Cu2AgPt (No. 123), Pd(Ag), 1/8 substitution by SevenNet-l3i5 (machine-learned potential) => substitution energy -0.59 eV
ST12 germanium, Rh(Ge) (site 2 of 2), 1/24 substitution by HSE06 (remark: doubtful: it includes the strain energy of another functional's geometry) => substitution energy 0.89 eV
W3MoS3Se5 (Pm), Nb substituting for Mo, 1 in 4 by r²SCAN (remark: doubtful: it includes the strain energy of another functional's geometry) => substitution energy -0.73 eV
SrMgPdZn (R3m), Ca substituting for Sr, 1 in 13 by HSE06 => substitution energy 0.06 eV
Ga7P3As3Sb (No. 160), Al(Ga) (site 5 of 7), 1/21 substitution by r²SCAN => substitution energy -0.42 eV
GaPtSc (No. 157), Ge(Ga), 1/9 substitution by SevenNet-0 (machine-learned potential) => substitution energy 0.01 eV
Cu4AgU (No. 216), Zr(U), 1/4 substitution by HSE06 (remark: not the ground state; doubtful: it includes the strain energy of another functional's geometry) => substitution energy -2.89 eV
Cr3Si-type PtTi3, Be(Pt), 1/8 substitution by PBEsol => substitution energy 2.64 eV
Sn3TiS4Te4 (No. 12), Cl(S), 1/12 substitution by PBEsol => substitution energy -0.94 eV
lithium niobate-type zinc metagermanate, As(Zn), 1/8 substitution by PBEsol => substitution energy 3.24 eV
MoWS2Te2 (No. 6), As(Te) (site 2 of 4), 1/8 substitution by optB88-vdW (remark: doubtful: it includes the strain energy of another functional's geometry) => substitution energy 0.51 eV
Sr2GeS4 (No. 11), Lu(Sr) (site 2 of 2), 1/8 substitution by LDA (remark: doubtful: it includes the strain energy of another functional's geometry) => substitution energy 1.58 eV
Sn3Zr5P (No. 193), Cd(Sn), 1/12 substitution by BEEF-vdW (remark: doubtful: it includes the strain energy of another functional's geometry) => substitution energy 1.51 eV
In7PAsSb5 (No. 1), Se(Sb) (site 4 of 5), 1/10 substitution by HSE06 (remark: doubtful: it includes the strain energy of another functional's geometry) => substitution energy -0.12 eV
zinc orthosilicate-V (No. 74), Ga(Si), 1/4 substitution by r2SCAN+rVV10 => substitution energy 4.37 eV
ordered Sn0.5Ge0.5Te, S(Te) (5-fold site) in a sheet, 1/18 substitution by HSE06 (remark: doubtful: it includes the strain energy of another functional's geometry) => substitution energy -0.38 eV